First-principles data

- amorphous In-Ga-Zn oxide (In:Ga:Zn = 4:1:1), O atom (bonded to 3 In and 1 Zn; 3.98 Å from the defect) at interstitial H (charge +1; as a hydroxyl; nearest metals In at 2.5 Å, Zn at 2.5 Å, In at 2.6 Å, In at 2.8 Å and In at 3.0 Å): LAK on r2SCAN geometries (remark: such values missed their lab check; a learned potential made the glass) quadrupole coupling C_Q of ¹⁷O -2.78 MHz
- amorphous In-Ga oxide (In:Ga = 3:1), O atom (bonded to 2 In and 1 Ga at 1.89 to 2.11 Å), defect-free, quenched sample 8: r2SCAN with semicore states (remark: such values missed their lab check; a learned potential made the glass) quadrupole coupling C_Q of ¹⁷O 4.25 MHz
- amorphous In-Ga-O with In:Ga = 2:1, O atom (bonded to 2 In and 1 Ga at 1.87 to 2.14 Å) (the higher in coupling of 2 such), non-defective cell, melt-quench realization 8: r2SCAN with semicore states (remark: such values missed their lab check; a learned potential made the glass) quadrupole coupling C_Q of ¹⁷O 3.91 MHz
- In-Ga-Zn oxide (amorphous, 3:1:1 metal atomic ratio), O atom (bonded to 3 In and 1 Ga; 2.72 Å from the defect) at an O vacancy (charge +2; the missing O was bonded to 3 In; nearest metals In at 2.2 Å, In at 2.5 Å, In at 3.1 Å, Ga at 3.5 Å and In at 3.5 Å): LAK on r2SCAN geometries (remark: such values missed their lab check; a learned potential made the glass) quadrupole coupling C_Q of ¹⁷O 3.35 MHz
- amorphous In-Zn-O with In:Zn = 5:1, O atom (bonded to 3 In; to 4 In without the defect; 3.65 Å from the defect) at interstitial H (charge -1; as a hydroxyl; nearest metals In at 2.7 Å, In at 2.7 Å, In at 2.9 Å, In at 3.3 Å and In at 3.3 Å): HSE06 on r2SCAN geometries (remark: such values missed their lab check; a learned potential made the glass; metals trap two of the electrons, and in HSE06 such forms are almost never as stable as charge +1; includes a lasting rearrangement of the glass) quadrupole coupling C_Q of ¹⁷O 6.44 MHz
- amorphous In-Zn oxide (In:Zn = 2:1), O atom (bonded to 4 In at 2.09 to 2.27 Å), defect-free, quenched sample 4: r2SCAN with semicore states (remark: such values missed their lab check; a learned potential made the glass) quadrupole coupling C_Q of ¹⁷O -2.54 MHz
- In-Ga-Zn oxide (amorphous, 10:1:1 metal atomic ratio), O atom (bonded to 2 In, 1 Ga and 1 Zn at 1.91 to 2.16 Å), non-defective cell, melt-quench realization 5: LAK on r2SCAN geometries (remark: such values missed their lab check; a learned potential made the glass) quadrupole coupling C_Q of ¹⁷O 3.42 MHz
- In-Ga-Zn oxide (amorphous, 1:4:1 metal atomic ratio), O atom (bonded to 2 Ga and 1 Zn; to 2 Ga and 2 Zn without the defect; 2.92 Å from the defect) at an O vacancy (charge 0; the missing O was bonded to 1 Ga and 2 Zn; nearest metals Zn at 1.5 Å, Ga at 1.7 Å, Zn at 1.9 Å, Ga at 3.2 Å and In at 3.6 Å): r²SCAN (remark: such values missed their lab check; a learned potential made the glass; includes a lasting rearrangement of the glass) quadrupole coupling C_Q of ¹⁷O 4.94 MHz, field-gradient asymmetry η 0.07
- amorphous In-Zn oxide (In:Zn = 1:1), O atom (bonded to 2 In and 1 Zn; 3.61 Å from the defect) at an O vacancy holding one H (charge -1; as H on metal; the missing O was bonded to 1 In and 2 Zn; nearest metals Zn at 1.7 Å, In at 1.9 Å, Zn at 2.0 Å, Zn at 3.1 Å and Zn at 3.4 Å): LAK on r2SCAN geometries (remark: such values missed their lab check; a learned potential made the glass; it may ionize in a larger cell; metals trap two of the electrons, and in HSE06 such forms are almost never as stable as charge +1) quadrupole coupling C_Q of ¹⁷O 3.28 MHz
- In-Ga-Zn oxide (amorphous, 1:3:6 metal atomic ratio), O atom (bonded to 1 Ga and 2 Zn; 3.30 Å from the defect) at an O vacancy (charge 0; the missing O was bonded to 1 Ga and 3 Zn; nearest metals Ga at 1.6 Å, Zn at 1.7 Å, Zn at 1.8 Å, Zn at 2.7 Å and Zn at 3.0 Å): LAK on r2SCAN geometries (remark: such values missed their lab check; a learned potential made the glass) quadrupole coupling C_Q of ¹⁷O 4.11 MHz
- amorphous Ga-Zn oxide (Ga:Zn = 1:2), O atom (bonded to 1 Ga and 3 Zn; 3.99 Å from the defect) at interstitial H (charge +1; as a hydroxyl; nearest metals Zn at 2.4 Å, Ga at 2.4 Å, Zn at 2.5 Å, Zn at 2.7 Å and Ga at 2.9 Å): r²SCAN (remark: such values missed their lab check; a learned potential made the glass) quadrupole coupling C_Q of ¹⁷O 1.83 MHz, field-gradient asymmetry η 0.52
- non-crystalline In2O3, O atom (bonded to 3 In; 3.04 Å from the defect) at an O vacancy holding two H (charge 0; as two H on metals; the missing O was bonded to 3 In; nearest metals In at 2.2 Å, In at 2.3 Å, In at 2.4 Å, In at 3.2 Å and In at 3.2 Å): HSE06 on r2SCAN geometries (remark: such values missed their lab check; a learned potential made the glass) quadrupole coupling C_Q of ¹⁷O -3.64 MHz
- amorphous InGaZnO4 (cooled at 3 K/ps), O atom (bonded to 1 In and 3 Zn; 2.09 Å from the defect) at interstitial H (charge -1; as a hydroxyl; nearest metals Zn at 2.5 Å, In at 2.5 Å, Zn at 2.5 Å, In at 2.6 Å and Zn at 2.6 Å): HSE06 on r2SCAN geometries (remark: such values missed their lab check; a learned potential made the glass; it may ionize in a larger cell; metals trap two of the electrons, and in HSE06 such forms are almost never as stable as charge +1; includes a lasting rearrangement of the glass) quadrupole coupling C_Q of ¹⁷O 2.38 MHz
- In-Ga-Zn oxide (amorphous, 2:3:1 metal atomic ratio), O atom (bonded to 3 In; 2.18 Å from the defect) at an O vacancy (charge +2; the missing O was bonded to 2 In, 1 Ga and 1 Zn; nearest metals In at 2.1 Å, Ga at 2.2 Å, In at 2.3 Å, Zn at 2.6 Å and In at 3.2 Å): r²SCAN (remark: such values missed their lab check; a learned potential made the glass) quadrupole coupling C_Q of ¹⁷O 6.30 MHz, field-gradient asymmetry η 0.22
- amorphous In-Ga-O with In:Ga = 1:5, O atom (bonded to 1 In and 2 Ga; 2.82 Å from the defect) at an O vacancy (charge 0; the missing O was bonded to 1 In and 2 Ga; nearest metals In at 1.4 Å, Ga at 1.5 Å, Ga at 2.5 Å, In at 3.4 Å and Ga at 3.6 Å): HSE06 on r2SCAN geometries (remark: such values missed their lab check; a learned potential made the glass) quadrupole coupling C_Q of ¹⁷O 5.05 MHz
- In-Ga-Zn oxide (amorphous, 1:1:2 metal atomic ratio), O atom (bonded to 2 In and 2 Zn; 3.19 Å from the defect) at an O vacancy with one H 4.3 Å away (charge -1; as H on metal; the missing O was bonded to 2 In and 2 Zn; the metals nearest to the vacant site are In at 1.7 Å, Zn at 1.9 Å, Zn at 2.0 Å, Zn at 2.6 Å and Zn at 3.3 Å): LAK on r2SCAN geometries (remark: such values missed their lab check; a learned potential made the glass; it may ionize in a larger cell; metals trap two of the electrons, and in HSE06 such forms are almost never as stable as charge +1; includes a lasting rearrangement of the glass) quadrupole coupling C_Q of ¹⁷O -1.92 MHz